| Compound | Symmetry | Case | Theory | Remark | Result |
|---|---|---|---|---|---|
| GaAs | - | interstitial Pd diffusion, path: the lowest for long-range travel, charge 0 | PBEsol | an unconfirmed saddle | migration barrier 0.03 eV |
| rutile GeO2 | P42/mnm | pair made of a H interstitial defect and substitutional Ga on the Ge site, charge 0 | r2SCAN | such values missed their lab check | initial-state O 1s binding-energy shift from the perfect crystal (one atom 3.4 Å from the defect's centre) 0.06 eV; initial-state Ge 2p binding-energy shift from the perfect crystal (one atom 3.7 Å from the defect's centre) -0.23 eV; initial-state O 1s binding-energy shift from the perfect crystal (one atom 4.6 Å from the defect's centre) 0.27 eV |
| wurtzite GaN | P63mc | As on N's site next to Be on Ga's site, charge 0, Cs symmetry | r2SCAN | - | mean distance from Be to 3 N neighbours (for the defect's Be) 1.731 Å; net spin moment 1 μB |
| clean Ag(111) single-crystal surface | - | ordered monolayer of the carboxylic acid C13H10O2 (R-COOH → RCOO* + ½ H2, R = biphenyl-4-yl), 4.63 molecules per nm², 2 per cell | rev-vdW-DF2 | this kind of calculation missed its lab check; such changes were mostly too negative | change in work function on coating -0.87 eV |
| interstitial hydrogen in amorphous indium tin oxide (In:Sn = 5:1) | - | 155-atom sample no. 3 | HSE06 + transition-state theory with r2SCAN prefactors | a learned potential made the glass; the activation energy is too high, to judge by measurements on In-Ga-Zn oxides | activation energy of the defect's diffusivity (charge +1, 100 to 400 °C) 1.38 eV; log10 of the diffusivity's Arrhenius prefactor in cm²/s (charge +1, 100 to 400 °C) -0.5 |
| amorphous In-Ga-Zn oxide (In:Ga:Zn = 4:2:3) | - | O atom (bonded to 2 In and 1 Ga; 2.55 Å from the defect) at an O vacancy holding one H (charge -1; as H on metal; the missing O was bonded to 2 In and 1 Ga; nearest metals In at 1.8 Å, In at 1.8 Å, Ga at 2.1 Å, In at 3.1 Å and Ga at 3.2 Å) | HSE06 on r2SCAN geometries | such values missed their lab check; a learned potential made the glass; it may ionize in a larger cell; metals trap two of the electrons, and in HSE06 such forms are almost never as stable as charge +1 | quadrupole coupling C_Q of ¹⁷O 4.46 MHz |
| AlH(CH3)Cl adsorbed on Al/Cu-terminated θ-CuAl2(101) | - | - | detailed balance with unit sticking on optB88-vdW//rev-vdW-DF2 | the same calculation in rev-vdW-DF2 missed its lab check on binding energies | log10 of the desorption rate constant in s⁻¹ (200 °C) 2.7; log10 of the desorption rate constant in s⁻¹ (300 °C) 5.2; log10 of the desorption rate constant in s⁻¹ (400 °C) 7.0 |
| otherwise clean InAs(111)B-2×2 | - | reaction C2H5* → H* + C2H4(g) (β-hydride elimination; the group's β H atom goes to a surface As atom that is bonded to its site) at two atoms of one trimer (As-C2H5 and bare As), 1.92 nm² cell | r2SCAN+rVV10 | other bonds change too; the saddle covers only part of the step; the surface rearranged as it relaxed | zero-point correction to the activation barrier (from the start of the path) -0.23 eV |
| bare AlN(10-10) surface | - | C atom (in C4H12NSi; bonded to 3 H and N; one of 2 alike) of reacted SiMe2(NMe2)2 (split into C4H12NSi (on Al and N) and C2H6N (on Al)), coverage 1.08 per nm² | HSE06 ΔSCF on r2SCAN+rVV10 geometries | not checked against measurements; other products may be lower | core-level C 1s binding-energy shift (relative to C bonded to 3 H and N in gaseous SiMe2(NMe2)2) -0.04 eV |
| 4H-SiC | - | pair made of substitutional Ga on the Si site and substitutional Cl on the C site, 4H polytype, charge -1, spin 1/2, on the hexagonal site of C and the hexagonal site of Si, about C1 symmetry, nucleus: C with 4 Si at 1.83 to 1.89 Å, 1.83 Å from the atom with the most spin | DD-PBE0 on HSE06 geometries | - | isotropic ¹³C hyperfine coupling a 21.4 MHz; axial ¹³C hyperfine coupling b (A∥ = a + 2b) 2.79 MHz; net spin on the atom (in its Voronoi cell) 0.033 electrons |
| Si-O hydrolysis in Si(NH2)2(OH)-OSiH3 (SiON cluster model, aqueous, H3PO4-assisted) | - | 3 further explicit waters, etchant at 1 mol/L, associative path | ωB97M-V/SMD//B3LYP-D4 | this method missed its lab check | Gibbs energy of the fourth intermediate relative to the separated reactants (adduct, 25 °C) -61.1 kJ/mol |
| shorted capacitor of monoclinic (P21/c) ZrO2 (001) between Ni(001) electrodes | - | 8 cation planes thick, clamped to the polar phase's lattice, twofold axis a along the polar phase's long axis, fcc Ni strained to fit the film, abrupt single-domain model | PBEsol on r2SCAN+rVV10 geometries | not checked against measurements | out-of-plane electric field in the film (magnitude) 0.0 MV/cm |
| interstitial N at the Σ5 (210)[001] symmetric tilt grain boundary in fcc Cu | - | one N atom per 0.14 nm² of boundary, pulled along its normal at 0 K with the lateral lattice held, 30-site bicrystal 3.6 Å across at its narrowest with boundaries 12 Å apart, strain counted from the clean bicrystal's length, tension positive | PBEsol | a rearranged structure's, as it has already given way in part | normal stress (at 33% strain) 17.7 GPa; normal stress (at 33.75% strain) 15.6 GPa; normal stress (at 34.5% strain) 14.6 GPa; normal stress (at 36% strain) 14.0 GPa; normal stress (at 39% strain) 15.5 GPa; normal stress (at 42% strain) 16.0 GPa |
| In2O3 in the amorphous phase | - | H atom (of a hydroxyl; nearest O at 1.015 and 1.61 Å; its O has In at 2.14 Å (which has 5 O), In at 2.27 Å (6 O), In at 2.42 Å (6 O)) at interstitial H (charge +1; as a hydroxyl; nearest metals In at 2.5 Å, In at 2.6 Å, In at 2.7 Å, In at 2.8 Å and In at 2.9 Å) | r2SCAN | such values missed their lab check, which had only other elements; a learned potential made the glass | quadrupole coupling C_Q of ²H 0.160 MHz; field-gradient asymmetry η 0.07 |
| a-In–Ga–Zn–O with cation ratio In:Ga:Zn = 1:2:1 | - | Ga atom (bonded to 5 O; 3.52 Å from the defect) at an O vacancy holding one H (charge -1; as H on metal; the missing O was bonded to 1 In and 2 Zn; nearest metals Zn at 1.7 Å, Zn at 1.9 Å, In at 2.3 Å, Ga at 3.3 Å and Ga at 3.7 Å) | HSE06 on r2SCAN geometries | such values missed their lab check; a learned potential made the glass; metals trap two of the electrons, and in HSE06 such forms are almost never as stable as charge +1 | quadrupole coupling C_Q of ⁷¹Ga 11.8 MHz |
| gaseous Ni(allyl)(hfac) | - | name: (allyl)(hexafluoroacetylacetonato)nickel | ωB97M-V without VV10//ωB97X-D3(BJ) | not checked against measurements | mean static electronic polarizability 20.1 Å³ |
| amorphous Ga-Zn oxide (Ga:Zn = 2:1) | - | O atom (bonded to 2 Ga and 1 Zn; to 3 Ga without the defect; 3.86 Å from the defect) at interstitial H (charge -1; as a hydroxyl; nearest metals Ga at 2.3 Å, Zn at 2.5 Å, Ga at 2.7 Å, Zn at 2.8 Å and Ga at 2.9 Å) | r2SCAN | such values missed their lab check; a learned potential made the glass; metals trap two of the electrons | quadrupole coupling C_Q of ¹⁷O 5.63 MHz; field-gradient asymmetry η 0.41 |
| a-In–Ga–Zn–O with cation ratio In:Ga:Zn = 5:1:6 | - | In atom (bonded to 6 O; 3.06 Å from the defect) at interstitial H (charge +1; as a hydroxyl; nearest metals Zn at 2.5 Å, Zn at 2.5 Å, Zn at 2.5 Å, Zn at 2.6 Å and Zn at 2.8 Å) | r2SCAN | such values missed their lab check, which had only other elements; a learned potential made the glass; includes a lasting rearrangement of the glass; the sign means little, as η is near 1 | quadrupole coupling C_Q of ¹¹⁵In 219 MHz; field-gradient asymmetry η 0.90 |
| amorphous indium-gallium oxide (1:5 In:Ga) | - | O atom (neighbours Ga at 1.79 Å (which has 4 O), Ga at 1.84 Å (4 O), Ga at 1.95 Å (6 O); 3.03 Å from the defect) at an O vacancy holding one H (charge +1; as H on metal; the missing O was bonded to 4 Ga; nearest metals Ga at 1.9 Å, Ga at 2.1 Å, Ga at 2.5 Å, Ga at 2.7 Å and Ga at 3.0 Å) | r2SCAN | not checked against measurements; a learned potential made the glass; the structure isn't a minimum in HSE06; includes a lasting rearrangement of the glass; without the cell's charged background, about 0.2 eV higher per unit of positive charge; with the core hole its sign may differ | initial-state O 1s binding-energy shift (relative to its element's mean in the defect-free film) -0.24 eV; initial-state O 1s binding-energy shift (relative to the same atom without the defect) -0.40 eV |
| tetragonal Al2SbAs | P-4m2 | Cu interstitial defect, an ordered alloy | r2SCAN+rVV10 with HSE06 band edges | a lower state may be missing | highest stable charge 1 e; lowest stable charge 0.00 e |
| amorphous In-Zn oxide (In:Zn = 2:1) | - | In atom (neighbours O at 2.09, 2.11, 2.16, 2.20 and 2.25 Å; nearest metal In at 3.20 Å; 3.62 Å from the defect) at an O vacancy with one H 3.6 Å away (charge 0; as H on metal; the missing O was bonded to 3 In; the metals nearest to the vacant site are In at 2.0 Å, In at 2.0 Å, In at 2.7 Å, In at 3.4 Å and In at 3.5 Å) | LAK on r2SCAN geometries | not checked against measurements; a learned potential made the glass; it may ionize in a larger cell; the isotropic part lacks core polarization; this form is never the stable one in HSE06 | isotropic ¹¹⁵In hyperfine coupling 44.3 MHz; principal ¹¹⁵In hyperfine value (smallest in size) 42.3 MHz; principal ¹¹⁵In hyperfine value (middle in size) 42.7 MHz; principal ¹¹⁵In hyperfine value (largest in size) 47.8 MHz |
| alpha-quartz SiO2 | - | pair made of a Cu interstitial defect and substitutional B on the Si site, net spin 0 μB at charge 0 and 1 μB at charge -1 | r2SCAN | one charge is never the lowest (negative U); from an extrapolated curve; such values missed their lab check | relaxation energy (charge -1, from the geometry of charge 0) 2.62 eV; Huang Rhys factor (charge -1, from the geometry of charge 0) 80 |
| shorted FeCAP made of (111)-oriented Pca21 HfO2 and Ru(0001) electrodes | - | 6 cation planes thick, hcp Ru strained to fit the film, abrupt single-domain model, polarization counted from cubic fluorite, with 1/2 O added for each outermost cation at its top interface, polarized away from the top interface | LDA on r2SCAN+rVV10 geometries | not checked against measurements | shift of the top interface's electron barrier from the stoichiometric interface's 0.48 eV |
| fluorinated anatase TiO2(001) (4.7 terminal F per nm²) with 4.7 HF per nm² adsorbed on it | - | reaction HF(g) → HF(surface, split or whole), 1.28 nm² cell | HSE06//r2SCAN+rVV10 | not checked against measurements; a rebuilt layer, which a real surface needn't reach | mean reaction energy (from zero up to this coverage) -1.00 eV; mean reaction energy (from 3.1 per nm² up to this coverage) -0.98 eV |